Calculated properties

Ru3PtNi2 (Pmma) / DFT-HSE06 / calculated band gap: 0.0 eV
La4Al2O (I4/mmm) / DFT-r2SCAN / calculated band gap: 0.0 eV
Sr4Sn3O10 (I4/mmm), +2.4% biaxial strain in the (100) plane / r2SCAN50 / calculated band gap: 6.6 eV
1T-MoSe2 / DFT-HSE06 / calculated band gap: 0.0 eV; vs measured: MoSe2 (P63/mmc): band gap = 1.1 eV (indirect)
BTe3O3F15 (P63/m), +3% biaxial strain in the (0001) plane / evGW0@r2SCAN / calculated band gap: 9.7 eV
BaSrTiRuO6 (F-43m) / DFT-HSE06 / calculated band gap: 0.0 eV
oxide argyrodite Li6PO5Br / DFT-HSE06 / calculated band gap: 7.0 eV
LaKF4 (P4/mmm), at the lattice parameters of LaAgF4 / DFT-PBEsol / calculated band gap: 6.9 eV
Y4GaInN6 (C2/m) / DFT-HSE06 / calculated band gap: 2.2 eV
HgRhF6 (R-3) / DFT (LDA) / calculated band gap: 0.0 eV
Ti6W5Al (Immm), +3% uniaxial strain along [100] / DFT-PBEsol / calculated band gap: 0.0 eV
Mo3Cr2 (P4/mmm) / SCAN / calculated band gap: 0.0 eV